Ru₆Nb₅Ta (Immm, No. 71), (010)-oriented surface, 10.3 Å film
functional: r²SCAN
mean NN distance: 2.601 angstrom
film thickness (nucleus to nucleus): 9.776 angstrom
closest atom–atom distance: 2.505 angstrom

In3Al2N2P3 (Imm2), (100) surface, 5.6 Å film
functional: r²SCAN
γ_surf: 0.99 J m⁻²

MgYPt2 (P4/mmm), (110) surface, 9.8 Å film
functional: HSE06
remark: doubtful: it includes the strain energy of another functional's geometry
γ_surf: 1.10 J m⁻²

Nb2FeNiSn2 (I-42d)
functional: MACE-MPA-0 (machine-learned potential)
bulk modulus: 178 GPa

IrCa₄O₆ (R3̄c, No. 167), Mn_Ir center, 1 in 4
functional: r²SCAN
total spin moment ms of the cell: 6 μB
maximum site-projected spin moment: 2.623 μB

Ge3Si5 (I-42m)
functional: rSCAN
calculated energy band gap: 0.70 eV

Ni₃Ti₂ (Cmcm, No. 63), (001)-oriented surface, 6.4 Å film
functional: GGA-PBEsol
DOS within ~0.2 eV of EF: 0.883 states/eV per atom

beryllium selenide (P4/nmm, No. 129), Vac_Be (q = 0) center, 64-atom cell, Se-rich
functional: r2SCAN+rVV10
remark: doubtful: it includes the strain energy of another functional's geometry
E_form: 1.72 eV

L21-AlNi₂Ti
functional: r²SCAN
DOS within ~0.4 eV of EF: 0.735 states/eV per atom

K₃Cs₃Te₂SSe₃ (R3, No. 146)
functional: GGA-PBEsol
calculated energy band gap: 0.69 eV

NbVO₄ (C2/c, No. 15)
functional: GGA-PBEsol
calculated energy band gap: 0.00 eV

NiPd₅ (P4/mmm, No. 123), (110)-oriented surface, 3.8 Å film
functional: r²SCAN
γ_surf: 1.80 J m⁻²

SnAu₂BaSb (I4̄m2, No. 119), Vac_Sn (q = 0) center, 25-atom cell
functional: r²SCAN
mean outward NN displacement Δr around the defect: 0.161 angstrom
largest host-atom relaxation distance: 0.172 angstrom

Al₄OsFe (Pmc2₁, No. 26)
functional: HSE06
total magnetic moment per atom: 0.35 μ_B/atom

strontium orthostannate (P4₂/ncm, No. 138), S_O center (site 2 of 3), 1 in 16
functional: SevenNet-l3i5 (machine-learned potential)
substitutional energy: 3.39 eV

Ge₂Si₇C (R3m, No. 160), (112̄0)-oriented surface, 7.5 Å film
functional: vdW-DF
E_vac − EF: 4.50 eV

CrW (Imma, No. 74), (001)-oriented surface, 8.5 Å film
functional: LDA
E_vac − EF: 5.08 eV

Pt₂LaSrP₂ (P3̄m1, No. 164), Vac_Pt (q = 0) center, 24-atom cell
functional: r2SCAN+SOC
DOS within ~0.4 eV of EF: 0.287 states/eV per atom

CoNb₄As (P4/mcc, No. 124), (101)-oriented surface, 7.8 Å film
functional: HSE06
E_vac − EF: 4.09 eV

ilmenite-type zinc metagermanate (R3̄, No. 148), Mn_Zn center, 1 in 8
functional: HSE06
calculated width of the largest electronic gap close to EF: 2.968 eV
calculated energy gap between occupied and unoccupied states: 2.968 eV
total spin moment ms of the cell: 5 μB
maximum site-projected spin moment: 4.348 μB

Ga₄PdCu₃Y₃ (Imm2, No. 44)
functional: PET-MAD-S 1.6 (machine-learned potential)
bulk modulus: 89 GPa

Al₃CuAg₃ (I4mm, No. 107)
functional: GGA-PBEsol
lowest ω_opt(Γ) (< 0 if imaginary): 55.81 1/cm

Co₂Mo₃Fe₉ (Amm2, No. 38)
functional: EAM (force field)
transverse wave speed cT in a polycrystalline solid: 3.079 km/s
Debye temperature ΘD from the average sound velocity: 444.1 K

Cu₄La₂CaSi₄ (Immm, No. 71), Vac_Cu (q = 0) center (4-fold site), 33-atom cell, from the pure elements
functional: GGA-PBEsol
E_form: 1.50 eV